Simulation summary

With SevenNet-l3i5+D3(BJ) (machine-learned potential), we obtain for a sheet of Sb3InGa2Se6Te3 (remark: doubtful: the cell and its end members may not have kept one structure) an energy of mixing from SbGaSe2Te and SbInSe2Te as such sheets of -2.165 meV/atom.